DFT results

## O adsorbed on clean RuAl(110), coverage 12.0 nm⁻², 1.00 nm² cell
r2SCAN+rVV10 results
remark: a rebuilt layer, which a real surface needn't reach; from a provisional projection; r2SCAN+rVV10's magnetism here may be an artefact; this coverage is unstable against its neighbours, or a lower structure was missed
average ICOHP per intact Al–Ru backbond prior to modification, for raised surface Al coordinated to 3 added O: -2.08 eV
mean ICOHP per surviving Al–Ru back bond on the modified surface (lifted surface Al bonded to 3 of the added O atoms): -1.55 eV